Crystal  Symmetry  System  Functional  Spin-up minus spin-down electron count in the atom's Voronoi cell [electrons]
4H-SiC  P63mc  Cl on C's site next to vanadium (V, which isn't a vacancy) on Si's site, 4H polytype, charge +1, spin 3/2, on the quasi-cubic site of C and the quasi-cubic site of Si, about Cs symmetry, nucleus: V with 4 C at 1.98 to 2.43 Å and 1 Cl at 2.35 Å, part of the defect and with the most spin  r2SCAN on HSE06 geometries  1.740